Ti2Al in Cmcm (on the lattice of V2Al) was studied in r2SCAN+D3(BJ), where its density of electronic states g(E) within roughly 0.2 eV on either side of the Fermi level equals 0.884 states/eV per atom, its degree of spin polarisation around E_F equals -19.51 % and its largest single-site spin moment (m_max) equals 0.865 μB. Within AM05, BaNi₂P₂ in I4/mmm, no. 139 (under 1.5 GPa pressure) is found to have a density of electronic states g(E) within roughly 0.2 eV on either side of the Fermi level of 0.718 states/eV per atom. B20 manganese silicide in P2₁3, no. 198 ((001) in-plane biaxial strain of +0.75%) was studied in DFT-LDA, where its density of electronic states g(E) within roughly 0.2 eV on either side of the Fermi level equals 0.848 states/eV per atom, its degree of spin polarisation around E_F equals -18.35 % and its largest single-site spin moment (m_max) equals 1.216 μB. Experimentally, unstrained MnSi (cubic B20, P213) has an ordered moment of 0.4 μB (for Mn, helimagnetic ordered state). Li5Pd in P-62m was studied in r2SCAN meta-GGA, where its density of electronic states g(E) within roughly 0.2 eV on either side of the Fermi level equals 0.317 states/eV per atom. Within rVV10, α-iron disilicide ([001] axis strained uniaxially by +2%) is found to have a density of electronic states g(E) within roughly 0.2 eV on either side of the Fermi level of 0.440 states/eV per atom, a Fermi-surface average of v_F of 2.447 10⁵ m/s, an E_strain of 5.877 meV atom⁻¹ and a stress along the uniaxial loading direction (positive for tension) of 7.350 GPa. SrMg2Au in Cmcm was studied in vdW-DF-C09, where its density of electronic states g(E) within roughly 0.2 eV on either side of the Fermi level equals 0.583 states/eV per atom. Within TPSS, In₂Ga₃As₃Bi₂ in R3m, no. 160 (at the lattice parameters of In₂Ga₃As₃Sb₂) is found to have a density of electronic states g(E) within roughly 0.2 eV on either side of the Fermi level of 0.103 states/eV per atom. Within HSE06 hybrid DFT, YScGe₂ in Amm2, no. 38 is found to have a density of electronic states g(E) within roughly 0.2 eV on either side of the Fermi level of 0.398 states/eV per atom, a Fermi-surface average of v_F of 5.792 10⁵ m/s, a shear modulus (VRH average) of 61.51 GPa, a VRH Young's modulus of 150.5 GPa, a ν_VRH of 0.223 and a polycrystalline longitudinal sound velocity of 5.580 km/s. Within AM05, Mg₄RhCu in I422, no. 97 is found to have a density of electronic states g(E) within roughly 0.2 eV on either side of the Fermi level of 0.242 states/eV per atom. Within DFT (PBEsol), La₂CuGe in Fm3̄m, no. 225 is found to have a density of electronic states g(E) within roughly 0.2 eV on either side of the Fermi level of 0.873 states/eV per atom, a Fermi-surface average of v_F of 2.920 10⁵ m/s, a shear modulus (VRH average) of 19.08 GPa, a VRH Young's modulus of 52.03 GPa, a C11 of 82.80 GPa and a C12 of 53.94 GPa. Within r2SCAN meta-GGA, Zr₂NiSi₂ in Immm, no. 71 is found to have a density of electronic states g(E) within roughly 0.2 eV on either side of the Fermi level of 0.642 states/eV per atom. Within r2SCAN meta-GGA, V₅WC₃ in P3m1, no. 156 (at the lattice parameters of Nb₅WC₃) (remark: doubtful: a control may not isolate what it is meant to, or may not be quite as described) is found to have a density of electronic states g(E) within roughly 0.2 eV on either side of the Fermi level of 0.690 states/eV per atom.